Within r2SCAN+rVV10, NaSnGeCl5 (space group C2/c) is found to have a formation energy from the elements of -1.3 eV atom⁻¹. Within HSE06 hybrid DFT, substitutional Mg on the In site in yttrium indium sulfide (YIn3S6) (space group P2_1/m) (site 2e at 0.6 0.25 0.17) (remark: further charges may be stable) is found to have an ε(+/-) − E_v of 0.30 eV and an E_c − ε(+/-) of 1.68 eV. Within r2SCAN meta-GGA, a statistically disordered mixed crystal of Gd0.5Sc0.5AlO3 (space group Pnma) is found to have an alloy formation energy relative to the end members of 32.6 meV/atom, a solid-solution interaction parameter W of 0.651 eV per shared site, a net spin moment m_s of 0.00 μB per atom, a mass density of 5.91 g/cc and a relative excess volume V^E/V_Vegard of 0.8 %. Within r2SCAN meta-GGA, a neutral missing Ni atom in intermetallic NiPt3 (space group P4/mmm) (Ni-rich) is found to have an unrelaxed defect formation energy of 1.52 eV and a change in net magnetic moment of -1.4 μ_B. the (010) CsPbPSe4 surface (space group Pnma) (outermost layer a half-occupied layer of Se, subsurface CsPbPSe2) was studied in r2SCAN+rVV10, where its tensile surface stress τ averaged over in-plane directions equals -0.1 N/m. The (100) surface of vanadium telluride (V5Te4) (space group C2/m) (outermost layer Te, subsurface V) was studied in r2SCAN meta-GGA, where its change in distance of the outermost Te atoms from the slab midplane on relaxation equals -0.03 Å. A dilute Se solute in orthorhombic MnCoSi (space group Pnma) was studied in r2SCAN meta-GGA (remark: it replaces Si; with a chemical potential of -0.52 eV for the replaced atom), where its solution energy relative to the elemental solute equals 0.83 eV. Within r2SCAN with HSE06 band edges, substitutional Mo on the As site in Zn4O(AsO4)2 (space group P2_1/c) (site 4e at 0.34 0.5 0.73) (remark: further charges may be stable) is found to have an ε(+/0) − E_v of 3.00 eV and a donor ionization energy (+/0) of 0.80 eV. Within HSE06 hybrid DFT, antisite N on the B sublattice in Al7BN8 (space group Cm) is found to have a zero-phonon energy for electron capture at a centre of charge 0 of 3.12 eV, a lattice reorganization energy λ (e⁻ capture, initial q = 0) of 2.86 eV, an average phonon energy ⟨ħω⟩ for electron trapping at a defect of charge 0 of 36 meV, a lower bound to the Huang-Rhys S factor for electron capture at a centre in charge state 0 of 78.4 and a classical barrier for nonradiative electron capture in the 0 charge state of 0.01 eV. Within r2SCAN meta-GGA, the (001) surface of manganese cobalt arsenide (MnCoAs) (space group Pnma) (outermost layer Mn, subsurface As) is found to have a γ_surf of 1.5 J/m². Within PBE0, a Be–Be defect pair (Be_Ga–Be_Ga) in beta-gallium(III) oxide (space group C2/m) is found to have an acceptor ionization energy (0/-) of 1.55 eV and an ε(-/2-) − E_v of 1.99 eV. Substitutional Se on the As site in magnesium arsenide (MgAs4) (space group P4_12_12) (site 8b at 0.02 0.9 0.13) was studied in r2SCAN with HSE06 band edges, where its PL FWHM (300 K, hole capture, initial charge 0) equals 0.35 eV. The (010) surface of ZnBe2S3 (space group Fdd2) (ending in ZnBeS2 over S) was studied in r2SCAN meta-GGA, where its change in distance of the outermost Zn atoms from the slab midplane on relaxation equals -0.35 Å and its change in distance of the outermost Be atoms from the slab midplane on relaxation equals -0.45 Å. A dilute W dopant in dimolybdenum carbide (space group P-31m) was studied in r2SCAN meta-GGA (remark: it replaces Mo), where its dissolution enthalpy under solute-saturated conditions equals 0.15 eV and its volume change equals 0.1 Å³ per solute atom. Within r2SCAN meta-GGA, a neutral O vacancy in LiTa3O8 (space group C2/c) (site 8f at 0.15 0.05 0.06, O-rich) is found to have an unrelaxed defect formation energy of 6.44 eV and a change in net magnetic moment of 0.0 μ_B. A missing Ru atom in ruthenium aluminum silicide (Ru3Al2Si3) (space group P-1) (site 2i at 0.37 0.03 0.23, in the growth that favours it most) was studied in r2SCAN with HSE06 band edges, where its formation energy at the VBM for charge state 0 equals 1.80 eV, its formation energy at the VBM for charge state -1 equals 1.80 eV and its formation energy at the VBM for charge state -2 equals 1.81 eV. Substitutional N on the O site in Ruddlesden-Popper Ba2ZrO4 (site 4c at 0 0.5 0) was studied in HSE06 hybrid DFT, where its acceptor ionization energy (0/-) equals 1.82 eV and its E_c − ε(0/-) equals 2.78 eV. Substitutional Al on the Zn site in zinc indium gallium oxide (Zn3InGaO6) (space group R3m) (site 3a at 0 0 0.12) was studied in r2SCAN with HSE06 band edges, where its ε(+/0) − E_v equals 2.77 eV and its donor ionization energy (+/0) equals 0.03 eV. Substitutional Zn on the Mg site in rock-salt magnesium oxide (in the growth that favours it most) was studied in r2SCAN with HSE06 band edges, where its formation energy at the VBM for charge state +1 equals -0.66 eV, its formation energy at the VBM for charge state 0 equals 0.27 eV and its formation energy at the VBM for charge state -1 equals 7.38 eV. The (001) surface of tetragonal CrB (space group I41/amd) (ending in Cr over B) was studied in r2SCAN meta-GGA, where its μ_loc (topmost Cr atoms) equals 2.22 μ_B. Within r2SCAN meta-GGA, the (100) surface of zirconium tungsten silicide (Zr2WSi2) (space group P4/mbm) (outermost layer a half-occupied layer of W, subsurface Si) is found to have a change in distance of the outermost W atoms from the slab midplane on relaxation of -0.29 Å. the (110) β-bismuth arsenate surface (outermost layer 2 O, subsurface BiAs, from the bulk band edges) was studied in HSE06 hybrid DFT, where its VBM depth below vacuum equals 8.1 eV. A vacancy–Ag defect pair (V_Zn–Ag_Zn) in wurtzite zinc oxide was studied in HSE06 hybrid DFT, where its net spin moment at charge 0 equals 1 μ_B, its net spin moment at charge -1 equals 0 μ_B, its net spin moment at charge -2 equals 1 μ_B and its net spin moment at charge -3 equals 0 μ_B. the (0001) SrTiSi3O9 surface (space group P-6c2) (outermost layer a half-occupied layer of SrTi, subsurface 3 O, from the bulk band edges) was studied in HSE06 hybrid DFT, where its E_vac − E_CBM equals -0.2 eV.